Simulation summary

At the optB88-vdW//rev-vdW-DF2 level, Ti(N(CH3)2)2Cl2 adsorbed on Al-terminated γ-TiAl(110) precovered with 3.7 N(CH3)2 per nm² (1.37 nm² cell) (remark: a rough estimate, and no saddle) shows an energy to press the molecule through the layer, relative to the gas of 0.49 eV.